Simulation summary

[DFT-r2SCAN] tetragonal Cs2SrCaF6 (space group P4/mmm): Ca–F nearest-neighbor distance = 2.22 Å, Sr–F nearest-neighbor distance = 2.33 Å, Cs–F nearest-neighbor distance = 3.23 Å